a shorted capacitor of wurtzite Al0.67Sc0.33N (0001) between Mo(110) electrodes, 8 cation planes thick, ordered alloy with zigzag chains of the rarer cation, bcc Mo strained to fit the film, single domain, with Ga in place of all the outermost cations at its top interface, at the bottom electrode; LDA on r2SCAN+rVV10 geometries (remark: the same calculation in r2SCAN+rVV10 missed its lab check; an interface reacted; includes any change in the interface's bonding); change in the interfacial barrier EC − EF on ferroelectric switching (P away from minus toward the electrode): -0.50 eV
shorted metal-ferroelectric-metal structure of Pca2_1 Hf0.5Zr0.5O2(001) with N-terminated TiN(111) as top and bottom electrodes, 8 cation planes thick, ordered alloy, rock-salt TiN strained to fit the film, abrupt single-domain model, polarization counted from cubic fluorite, with 1/2 O removed for each outermost cation at its top interface, at the bottom electrode; r2SCAN+rVV10 (remark: this method missed its lab check; an electrode reconstructed; includes any change in the interface's bonding); change in the interfacial barrier EC − EF on ferroelectric switching (P away from minus toward the electrode): -1.80 eV; effective screening length λ_eff: -0.116 Å